hybrid DFT (HSE06) gives a neutral Au vacancy in MgAuF5 (P-1) (28-atom cell, from the pure elements) (remark: doubtful: it includes the strain energy of another functional's geometry) a ΔE_f of 7.06 eV.

DFT (r2SCAN) gives a substitutional Sr impurity at the Ba site (Sr_Ba) in BaPdTe (#194) (substitution level 1/8) a lattice parameter a of 4.718 Å, a c-axis lattice parameter of 9.050 Å, an average of the 12 shortest interatomic distances from the doping site of 3.510 Å and a ΔV/V (per-atom volumes) of -1.141 %.

r²SCAN+rVV10 gives a Mg2Nb2O7(010) slab (#12) (8.7 Å thick film) a computed lowest direct band-gap energy E_dir of 4.218 eV.

DFT (PBEsol) predicts that LiTl2GaF6 (#164) (remark: doubtful) has a hole conductivity effective mass (directional harmonic mean) of 1.576 m_0.

HSE12s gives a neutral vacancy on the O sublattice (V_O) (next to 1 Ca and 3 In) in CaInO2Cl (#12) (30-atom supercell) a computed max. energy gap near E_F of 2.695 eV and a computed E_LUMO − E_HOMO of 2.695 eV.

DFT (PBEsol) predicts that a substitutional Pt impurity at the Zr site (Pt_Zr) in a sheet of HfZrSnSe6 (substitution level 1/4) (remark: doubtful) has a computed max. energy gap near E_F of 0.259 eV.

DFT (r2SCAN) predicts that Sr4PdZn3 (Pmm2) has a lattice parameter a of 4.530 Å, a lattice parameter b of 4.550 Å and a c-axis lattice parameter of 11.76 Å.

DFT (PBEsol) predicts that a Ti2CrCo(110) slab (#123) (6.3 Å thick film) has a density of electronic states g(E) within roughly 0.2 eV on either side of the Fermi level of 1.149 states/eV per atom, a spin polarization P close to the Fermi level of -25.34 % and a highest spin moment of any atom of 2.095 μB.

AM05 gives Ca4Ir (#221) a density of electronic states g(E) within roughly 0.4 eV on either side of the Fermi level of 0.657 states/eV per atom.

optB88-vdW predicts that a substitutional S impurity at the Te site (S_Te) in rock salt PbTe (#225) (substitution level 1/16) has a computed max. energy gap near E_F of 0.788 eV and a computed E_LUMO − E_HOMO of 0.788 eV. In experiments on undoped PbTe (cubic, Fm-3m), the band gap is 0.31 eV (298 K).

BLYP+U predicts that Mn2SeSO8 (Amm2) has an electron effective mass of 0.58 m_0.

DFT (PBEsol) gives FeAl2B2 (P4/mbm) a density of electronic states g(E) within roughly 0.4 eV on either side of the Fermi level of 0.382 states/eV per atom, a highest spin moment of any atom of 0.001 μB and a spin polarization P close to the Fermi level of 0.26 %.